Calculated properties

Within PET-MAD-S 1.6+D3(BJ) (machine-learned potential), Sr₄Cl₃FAt₄ [I-42m] (remark: without LO-TO splitting) is found to have a highest zone-center phonon frequency of 230 cm-1.